Calculated properties

crystal & symmetry & case & functional & remark & result \\
\hline
A15 Cr$_{3}$Ir & - & Ir-site In, 1 in 8 & DFT-r2SCAN & - & electronic density of states near the Fermi level (within about 0.4 eV) 1.206 states/eV per atom \\
Ti2TaSn & P42/mmc & Hf substituting for Ti, 1 in 16 & DFT-HSE06 & - & electronic density of states near the Fermi level (within about 0.4 eV) 1.099 states/eV per atom \\
Ti$_{4}$Ir$_{7}$Ge$_{6}$ & Im$\bar{3}$m & - & AM05 & doubtful: the average over energy may be far from the value at the Fermi level itself, and can even change the other way & electronic density of states near the Fermi level (within about 0.4 eV) 0.789 states/eV per atom \\
Rh$_{3}$Pt$_{5}$ & I4/mmm & Pt-site Zn (next to 8 Pt and 4 Rh), 5% Zn & GAM & - & electronic density of states near the Fermi level (within about 0.4 eV) 1.604 states/eV per atom \\
Pt$_{3}$Pd$_{5}$ & R$\bar{3}$m & Pd-site Au (site 3 of 3), 1 in 20 & MS0 & - & electronic density of states near the Fermi level (within about 0.4 eV) 1.525 states/eV per atom \\
ScZrCoZn & F$\bar{4}$3m & - & DFT-HSE06 & - & electronic density of states near the Fermi level (within about 0.4 eV) 0.440 states/eV per atom \\
YFe$_{2}$BSi & I4mm & neutral Fe vacancy, 25-atom cell & BEEF-vdW & - & electronic density of states near the Fermi level (within about 0.4 eV) 0.776 states/eV per atom; spin polarisation of the electronic states near the Fermi level -30.50 %; total spin moment per cell 13.03 Bohr magnetons; maximum local spin moment 1.666 Bohr magnetons \\
TiTaFeCo & F$\bar{4}$3m & neutral Ta antisite on the Co site, 32-atom cell & DFT-r2SCAN & - & electronic density of states near the Fermi level (within about 0.4 eV) 0.627 states/eV per atom; spin polarisation of the electronic states near the Fermi level 49.75 %; maximum local spin moment 1.491 Bohr magnetons \\
V & Im-3m & - & DFT-HSE06 & - & electronic density of states near the Fermi level (within about 0.4 eV) 1.268 states/eV per atom \\
Hf3TaRu4 & P4/mmm & neutral Ru vacancy (14-fold site), 32-atom cell & DFT-r2SCAN & doubtful & electronic density of states near the Fermi level (within about 0.4 eV) 0.417 states/eV per atom \\
HfRh$_{4}$Ga$_{3}$ & P4/mmm & - & DFT-PBEsol & - & electronic density of states near the Fermi level (within about 0.4 eV) 0.362 states/eV per atom \\
CaPtGeSi$_{2}$ & I4mm & - & r2SCAN+SOC & - & electronic density of states near the Fermi level (within about 0.4 eV) 0.258 states/eV per atom \\